Calculated properties

When monoclinic InAl2As3 (Cc, #9) is calculated with DFT (r2SCAN), the strong-absorption onset (α = 10 μm⁻¹) is 2.662 eV, the reflectance at 589 nm is 32.11 %, the real part of the complex refractive index at 589 nm is 3.606, the 589 nm extinction coefficient is 0.170, the real part of the complex refractive index at 193 nm is 1.375 and the 193 nm extinction coefficient is 2.624.

When tetragonal AgCuZnSiSe4 (I-4, #82) is calculated with PBEsol+D3(BJ), the strong-absorption onset (α = 10 μm⁻¹) is 1.738 eV, the reflectance at 589 nm is 28.49 %, the real part of the complex refractive index at 589 nm is 3.159, the 589 nm extinction coefficient is 0.609, the real part of the complex refractive index at 193 nm is 1.992 and the 193 nm extinction coefficient is 2.075.

We ran WC on RbLiGeF6 (P312) (+3% biaxial strain in the (11-20) plane) and found that its strong-absorption onset (α = 10 μm⁻¹) is 6.923 eV, its reflectance at 589 nm is 2.841 %, its real part of the complex refractive index at 589 nm is 1.405, its 589 nm extinction coefficient is 0.000, its real part of the complex refractive index at 193 nm is 1.605 and its 193 nm extinction coefficient is 0.012.

When cubic CsVBr6 (F-43m, #216) is calculated with DFT (PBEsol), the strong-absorption onset (α = 10 μm⁻¹) is 0.785 eV, the real part of the complex refractive index at 193 nm is 1.914 and the 193 nm extinction coefficient is 0.197.

We ran MS0 on HfO3 (Cmcm) (+0.5% biaxial strain in the (010) plane) and found that its strong-absorption onset (α = 10 μm⁻¹) is 6.441 eV, its reflectance at 589 nm is 11.49 %, its real part of the complex refractive index at 589 nm is 2.026, its 589 nm extinction coefficient is 0.000, its real part of the complex refractive index at 193 nm is 2.659 and its 193 nm extinction coefficient is 0.147.

When hexagonal copper(I) cyanide (CuCN) (P6mm, #183) (keeping the AuCN lattice) is calculated with HSE06+D3, the strong-absorption onset (α = 10 μm⁻¹) is 3.807 eV, the reflectance at 589 nm is 8.219 %, the real part of the complex refractive index at 589 nm is 1.804, the 589 nm extinction coefficient is 0.000, the real part of the complex refractive index at 193 nm is 1.477 and the 193 nm extinction coefficient is 0.370. In the lab, unstrained CuCN (orthorhombic, C2221) shows a refractive index of 1.73 (at 589 nm, least principal value).

When orthorhombic HfSeTe (I2_12_12_1, #24) is calculated with TPSS, the strong-absorption onset (α = 10 μm⁻¹) is 2.030 eV, the reflectance at 589 nm is 28.99 %, the real part of the complex refractive index at 589 nm is 3.233, the 589 nm extinction coefficient is 0.541, the real part of the complex refractive index at 193 nm is 1.623 and the 193 nm extinction coefficient is 1.092.

We ran hybrid DFT (HSE06) on orthorhombic BaZn2Si2O7 (Cmcm, #63) and found that its strong-absorption onset (α = 10 μm⁻¹) is 6.862 eV, its reflectance at 589 nm is 6.017 %, its real part of the complex refractive index at 589 nm is 1.650, its 589 nm extinction coefficient is 0.000, its real part of the complex refractive index at 193 nm is 1.896 and its 193 nm extinction coefficient is 0.102.